Calculated properties

compound, space group, method, result
CaYPt2, P4/mmm, r²SCAN, absorptive part of the interband relative permittivity at 0.5 eV 32; absorptive part of the interband relative permittivity at 0.75 eV 9.9; absorptive part of the interband relative permittivity at 1 eV 10; absorptive part of the interband relative permittivity at 1.25 eV 20; absorptive part of the interband relative permittivity at 1.5 eV 22; absorptive part of the interband relative permittivity at 2 eV 12
Mg5HfIr6, Cmmm, r²SCAN, absorptive part of the interband relative permittivity at 0.5 eV 49; absorptive part of the interband relative permittivity at 0.75 eV 17; absorptive part of the interband relative permittivity at 1 eV 9.3; absorptive part of the interband relative permittivity at 1.25 eV 6.6; absorptive part of the interband relative permittivity at 1.5 eV 5.9; absorptive part of the interband relative permittivity at 2 eV 15
CaPd2In7, I4/mmm, r²SCAN, absorptive part of the interband relative permittivity at 3 eV 8.7; absorptive part of the interband relative permittivity at 5 eV 4.8
BaMgSn3, I4mm, r²SCAN, absorptive part of the interband relative permittivity at 3 eV 16; absorptive part of the interband relative permittivity at 5 eV 4.6